First-principles data

- rearranged form of bare monoclinic HfO2(001), recoil ejection of O from the surface, kick 25° from the outward normal at a random open azimuth to the O atom, which has 2 O-Hf bonds to the surface and is outermost, 1.06 nm² cell at 0 K: PBEsol on r²SCAN geometries (remark: not checked against measurements) E_removal (neutral O to infinite separation, unrelaxed) 10.01 eV
- solid Ti(C5H5)(C3H3N2)Cl2 (C3H3N2 has SMILES c1cn[n-]c1), molecular crystal, space group Pbca, 8 formula units per primitive cell: rev-vdW-DF2 volumetric mass density 1.689 g/cm3, shortest unit-cell edge 7.112 angstrom, intermediate lattice parameter 11.912 angstrom, maximum cell length 23.301 angstrom